Calculated properties

| formula | space group | system | theory | remark | result |
|---|---|---|---|---|---|
| single oxygen vacancy flanked by 2 N that substitute for 2 O, near the interface of amorphous SiO2 on amorphous InGaZnO4 | - | in the amorphous InGaZnO4, 6.4 Å away from interface 1 | HSE06 | one site in one model | net spin moment (charge state +2) 0.00 μB |
| 3C-silicon carbide | F-43m | carbon self-interstitial, spin state with total moment 1 μB for defect charge +1 and 2 μB for defect charge 0 | DD-r2SCAN | a lower electronic state was found; the spin is unsure; such values missed their lab check | vertical emission energy if radiative (electron capture at charge +1) 0.28 eV; vertical photoionization energy (electron release from charge 0) 1.38 eV; vertical emission energy if radiative (hole capture at charge 0) 1.22 eV; vertical photoionization energy (hole release from charge +1) 2.32 eV |
| Ga-Zn-O in the amorphous phase (Ga:Zn at. ratio 1:1) | - | Ga atom (bonded to 5 O at 1.87 to 2.32 Å), non-defective cell, melt-quench realization 5 | HSE06 on r2SCAN geometries | such values missed their lab check; a learned potential made the glass | quadrupole coupling C_Q of ⁷¹Ga 13.1 MHz |
| adlayer of dmbd on Al/Ru-terminated RuAl(110) | - | 1.01 nm² cell, dmbd: 2,3-dimethylbutadiene | rev-vdW-DF2 | at best metastable in rev-vdW-DF2; a forced packing, past saturation | work function (4.9 per nm²) 3.55 eV; mean Bader charge per adsorbate (4.9 per nm²) -0.67 e |
| monoclinic zirconia | P21/c | nickel-for-zirconium substitution, charge +1, spin 1/2, about C1 symmetry, nucleus: Zr with 7 O at 2.04 to 2.26 Å, 4.23 Å from the atom with the most spin | HSE06 | hardly checked against measurements for such a metal; a lower, rearranged state exists; the isotropic part is numerically unsure by about 3 MHz; the isotropic part lacks core polarization | isotropic ⁹¹Zr hyperfine coupling a -0.80 MHz |
| amorphous Si44O66 cell representing SiOₓ at x = 1.5 | - | reaction Si-Si + HCl → Si-Cl + H-Si of one molecule with one Si-Si bond, one site selected for a low-lying transition state, d(Si–Si) = 2.38 Å, attacked Si with 3 O and 1 Si neighbors, leaving Si with 2 O and 2 Si, ∠ at the latter = 108°, 108° and 115° from this bond | transition-state theory on r2SCAN+rVV10 | not checked against measurements; the glass is a bond-switching model; other bonds change too; the highest of 2 saddles; no tunnelling or back reaction | log10 of the prefactor in s⁻¹ (including the zero-point term, 25 °C) 13.2; log10 of the rate constant in s⁻¹ (once the molecule is beside the bond, 400 °C) 4.1; log10 of the rate per bond in s⁻¹ (in equilibrium with the gas at 1 bar, 400 °C) 0.1; log10 of the prefactor in s⁻¹ (including the zero-point term, 400 °C) 12.7; log10 of the rate constant in s⁻¹ (once the molecule is beside the bond, 900 °C) 7.6; log10 of the rate per bond in s⁻¹ (in equilibrium with the gas at 1 bar, 900 °C) 2.7 |
| clean Si(001)-(2×1) surface with P as the topmost atomic layer | - | neutral Bi atom on Si's site, A = 2.36 nm² per surface cell | r2SCAN+rVV10 | - | mean length of the Bi atom's bonds to the host (in the second atomic layer) 2.76 Å; mean length of the Bi atom's bonds to the host (in the third atomic layer (between the dimer rows)) 2.70 Å; mean length of the Bi atom's bonds to the host (in the fourth atomic layer (between the dimer rows)) 2.70 Å; mean length of the Bi atom's bonds to the host (in the fourth atomic layer (under a dimer row)) 2.58 Å; mean length of the Bi atom's bonds to the host (in the sixth atomic layer) 2.64 Å; mean length of the Bi atom's bonds to the host (in the ninth atomic layer) 2.63 Å |
| H in place of one Si atom in the top plane of the Si-terminated IrSi(011) surface | - | axes b < a < c, H sits at the side of the vacancy, whose formation is included | RPBE on rescaled rev-vdW-DF2 geometries | the same calculation in rev-vdW-DF2 missed its lab check on pure metals | substitution energy (H taken from gaseous ½ H2, Si returned to solid Si) 1.69 eV |
| gas-phase dissociative ionization e⁻ + SiF3(SMe) → SiF3 + SMe⁺ (rearranged) + 2 e⁻ | - | - | ωB97M-V//ωB97X-D3(BJ) | not checked against measurements | thermochemical threshold energy at 0 K 11.92 eV |
| HfZrO4 | Pc | La on Hf's site next to La on Zr's site, polar orthorhombic phase, Hf and Zr in alternate (001) planes, charge -1, spin 1/2, about C1 symmetry, nucleus: La with 8 O at 2.22 to 3.00 Å, part of the defect, 6.36 Å from the atom with the most spin | HSE06 | this charge is never the stable one; the defect's images may have set the spin's place; the isotropic part lacks core polarization | isotropic ¹³⁹La hyperfine coupling a -0.54 MHz; axial ¹³⁹La hyperfine coupling b (A∥ = a + 2b) 0.09 MHz |
| a-InGaZnO4 (low density, 4.75 g/cc) | - | O atom (neighbours Ga at 1.86 Å (which has 4 O), Ga at 1.87 Å (4 O), In at 2.17 Å (5 O); 2.55 Å from the defect) at an O vacancy (charge +2; the missing O was bonded to 3 In and 1 Ga; nearest metals In at 2.0 Å, In at 2.2 Å, Ga at 2.4 Å, In at 2.8 Å and Zn at 3.6 Å) | r²SCAN | such values missed their lab check; a learned potential made the glass; includes a lasting rearrangement of the glass | quadrupole coupling C_Q of ¹⁷O 2.67 MHz; field-gradient asymmetry η 0.25 |
| a single Co adatom on Mo(110) with Ir in a quarter of its top layer | - | - | r2SCAN+rVV10 | the added element's arrangement is assumed | distance to the nearest Mo atom (at the easiest hop's saddle) 2.34 Å; height above the clean surface's outermost atom (at the easiest hop's saddle) 1.83 Å; Bader charge (at the easiest hop's saddle) -0.12 e; magnitude of its Hirshfeld spin moment (at the easiest hop's saddle) 1.91 μB |
| a free-standing (10-10) film of 6 cation layers cut from wurtzite (P63mc) ZnO | - | 2×1 cell, bare, doped with 1 Mg for Zn per 34 Å² cell, dopants in the outermost cation layer | PBEsol on r2SCAN+rVV10 geometries | the same calculation in r2SCAN+rVV10 missed its lab check | segregation energy from the film's middle (negative if favorable) 0.030 eV per Mg |
| HCHO* → HCO* + H* on the Si/Ti-terminated C54-TiSi2(131) surface (lattice parameters a < b < c) | - | - | optB88-vdW//rev-vdW-DF2 | not checked against measurements | reaction energy (each species adsorbed separately) 0.19 eV |
| first activated complex formed when an aqueous HF2⁻ ion breaks the tantalum–oxygen bond of the Ta2O5 model compound TaO(OH)2-OTaO(OH)2 | - | no further explicit waters, etchant at 1 mol/L, a path on which the metal first binds the new group; at this point: Ta-F forms and H transfer | B3LYP-D4/C-PCM | - | Ta-O distance (bond to the leaving group) 1.924 Å; magnitude of the imaginary frequency 87 cm-1; Ta-F distance (forming bond) 3.118 Å; angle between the forming bond and the bond to the leaving group 83 degrees |
| Si vacancy near the interface of SiO2 on the (11-20) face of 4H-SiC | - | d = 0.7 Å into 4H-SiC (interface 1), bonds to 3 C + 1 O | TASK | one site in one model; the defect moves or rebonds away from this site; includes a wider rearrangement of the stack; the same calculation in HSE06 missed its lab check | transition level above valence band of 4H-SiC (+2/+1) 1.18 eV |
| Rh(111) with no preadsorbed species | - | band of the antisymmetric N-C stretch of CH3 bonded to N (mixed with the rock of CH3 bonded to N; the higher in wavenumber of 2 such; one mode per cell) at the reacting site after the step SiMe3(NMe2) → SiMe3* + NMe2*, in-plane cell area of 1.0 nm² | rev-vdW-DF2 | not checked against measurements; the product may have lower forms | infrared intensity (per cell, field normal to the surface) 0.0 km/mol |
| corundum (alumina) | - | zirconium-for-aluminum substitution complexed with an yttrium-for-aluminum substitution, charge 0, spin 1/2, about C3 symmetry, nucleus: Zr with 6 O at 2.05 to 2.16 Å, part of the defect and with the most spin | PBEsol on HSE06 geometries | hardly checked against measurements for such a metal; the orbital term is left out, and may be large; the isotropic part lacks core polarization | axial ⁹¹Zr hyperfine coupling b (A∥ = a + 2b) -18.1 MHz |
| Ru at the Σ7 (111) twist grain boundary in fcc Cu | - | 0.86 solute atoms per nm² | RPBE | the same calculation in r2SCAN missed its lab check; the solute's site lies off the boundary plane | segregation energy from its most stable site in bulk Cu (negative if bound) (most stable site) 0.04 eV |
| amorphous SiOCN with 11% H and one added Ni atom | - | q = +1 e, Fermi level in mid-gap, arithmetic mean over the global-minimum sites of the cells | r²SCAN | not checked against measurements; the glass is a bond-switching model | solution energy (against bulk Ni) 2.45 eV; solution energy (against a free Ni atom) -2.14 eV |
| cleavage of the Si–O bond by HF in water for the Si(OH)F2-OSiH3 cluster model of SiO2 | - | no further explicit waters, etchant at 1 mol/L, associative path | r2SCAN-D4/SMD//B3LYP-D4 | this method missed its lab check; in ωB97M-V/SMD it lies below a neighboring minimum, so is no barrier from that side | Gibbs energy of the third transition state relative to the separated reactants (Si-O breaks, 25 °C) 11.8 kJ/mol |
| lone Sn ad-atom on Pt(100) | - | - | r2SCAN+rVV10 | - | energy change on exchange with a surface atom 0.559 eV |
| reaction Cu(P(CH3)3)(Cp)* → Cu(cyclo[CCHCHCHCH])(P(CH3)3)* + H* on Al-terminated θ-CuAl2(001) precovered with 3.3 (Cp) per nm² | - | in-plane cell area 1.83 nm² | harmonic transition-state theory on rev-vdW-DF2 | this method missed its lab check on clean surfaces' barriers; the surface itself rearranges; the layer rearranges into a higher form than its reference, and a lower one may exist; the search may have missed a lower arrangement of the layer; any barrier to entering the layer is left out; may be too fast, as any rise to the separated fragments isn't counted | log10 of the reaction probability per collision from the gas (300 °C, if the layer doesn't block it) -7.8 |
| beta-gallium oxide | C2/m | magnesium-for-gallium substitution complexed with an indium-for-gallium substitution, charge +1, spin 1, on the Ga site with 6 O at a mean 2.00 Å and the Ga site with 6 O at a mean 2.00 Å, about C1 symmetry, nucleus: O with 2 Ga at 1.91 to 2.10 Å and 1 Mg at 2.12 Å, 3.17 Å from the atom with the most spin | HSE06 | - | net p spin on the atom (in its PAW sphere) 0.695 electrons |